DFT results

DFT (r2SCAN) run on interstitial F at the metastable form of the coincidence interface of Si-terminated NiSi2(111) with N-terminated TiN(111), A = 0.88 nm² per solute, coincidence lattice of 7:12 surface meshes, azimuthal rotation 10.9°, TiN strained by -2.8% and -2.8% (remark: not checked against measurements; an idealized interface, with no sites tried inside the TiN; the clean interface may be only metastable; the fracture surfaces are metastable; the conductor would break within itself first) finished: free-surface segregation energy (interstitial, bulk NiSi2 reference, solute on the TiN fracture face, negative = binding) = -3.81 eV